DFT results

BiNOF₆ in R3, rhombohedral by HSE06 => calculated minimum direct band gap 4.67 eV
Y₂Ca₂NaAsS₄ in C2/m, monoclinic by r²SCAN+rVV10 => shear elastic modulus 44 GPa, E-modulus 107 GPa